Formula; Space group; System; Method; Remark; Result
orthorhombic nickel monosilicide; #62; -; rSCAN; doubtful; DOS within ~0.2 eV of EF 0.234 states/eV per atom
GaB4P5; #160; -; r²SCAN; -; DOS within ~0.2 eV of EF 0.066 states/eV per atom
Zr2SSeTe2; #156; +1% axial strain along [11-20] at fixed cross-section; r2SCAN+D3(BJ); -; "DOS within ~0.2 eV of EF 0.108 states/eV per atom; strain energy Es 0.714 meV/atom; uniaxial normal stress (compression negative) 0.901 GPa"
HfV2N; P4/nmm; on the lattice of TiV2N; rSCAN; -; DOS within ~0.2 eV of EF 0.849 states/eV per atom